Q: What does HSE give for Zr3Sb4 (zirconium antimonide) (space group No. 139)?
A: The DOS near EF (about ±0.2 eV) is 0.369 states/eV per atom.

Task: estimate the PET-MAD-S 1.6 (machine-learned potential) result for LaHfP2 (lanthanum hafnium phosphide) (space group No. 166).
Answer: C44 88.70 GPa, Poisson's ratio from the Hill-averaged bulk and shear moduli 0.228, longitudinal wave speed cL in a polycrystal 5.087 km s⁻¹, polycrystalline transverse sound velocity 3.020 km s⁻¹ and Debye temperature from elastic constants 355.4 K